Mg-Au-Zn-Al compound MgAu<sub>2</sub>ZnAl in P3m1 / vdW-DF3-opt1 / electronic DOS in a window of about ±0.2 eV centered on the Fermi energy 0.260 states/eV per atom
BaSrBi<sub>2</sub>O<sub>2</sub>S<sub>3</sub> in Cm / LDA / m<sub>e</sub>* 0.41 m0
Na<sub>2</sub>TlPO<sub>4</sub> in I-42m / HSE06+BSE / E<sub>b</sub>^exc of the direct-exciton ground state 0.853 eV / lowest dipole-allowed exciton energy 3.892 eV / refractive index at λ = 589 nm from the Bethe–Salpeter equation 1.995
NbW3 in P4/mmm / SOGGA / bulk elastic modulus 291 GPa
Ag<sub>3</sub>TaS<sub>3</sub>Te in R3m / BEEF-vdW / harmonic mean of the directional hole effective masses 0.778 m0
Na<sub>2</sub>GeMoN<sub>4</sub> in I-4, -0.8% uniaxial strain along [001] / PET-OMat-S+D3(BJ) (machine-learned potential) / atomic volume 14.0 Å^3/atom
La-Pt-Sn compound LaPtSn in P-6m2, -2.4% biaxial strain in the (11-20) plane / r²SCAN (remark: doubtful) / energy relative to the unstrained structure 7.891 meV per atom
strontium platinum germanide (SrPtGe<sub>3</sub>) in I4mm, +3.6% uniaxial strain along [001], other dimensions held / PBEsol / wavenumber of the lowest-lying optical phonon at the Brillouin zone centre (negative if imaginary) 86.16 1/cm
Sc2InAuO6 in P-1 / PBEsol / calculated VBM–CBM gap 1.89 eV
Pt-Ni compound PtNi<sub>5</sub> in Cmmm, on the lattice of CoNi5 / r²SCAN / ⟨d<sub>NN</sub>⟩ 2.413 Å / mean bond length between the Pt site and its 12 nearest neighbours 2.487 Å
AsPTe<sub>3</sub> in P2/m / HSE06+D3(BJ) (remark: doubtful: the cell and its end members may not have kept one structure) / energy of mixing ΔE<sub>mix</sub> (reference states: As<sub>2</sub>Te<sub>3</sub> and P<sub>2</sub>Te<sub>3</sub>, both in space group R-3m) 7.300 meV per atom
magnesium cadmium zinc telluride (Mg<sub>2</sub>CdZnTe<sub>4</sub>) in P-4m2 / PBEsol (remark: without LO-TO splitting) / highest phonon wavenumber at q = 0 (without LO–TO splitting) 288 1/cm
HfVSe2Te2 in P-3m1 / rVV10 / atomic volume 25.7 Å^3/atom
I<sub>2</sub>Br in P1 / r²SCAN+D3(BJ) / atomic volume 41.9 Å^3/atom
Pb2ZnO2Cl2 in C2/m / M06-SX / calculated minimum direct energy gap 3.959 eV
La-Pd-Ga compound LaPd<sub>2</sub>Ga in R-3m / optB88-vdW / electronic DOS in a window of about ±0.2 eV centered on the Fermi energy 0.537 states/eV per atom / Fermi velocity averaged over the Fermi surface 5.580 10⁵ m/s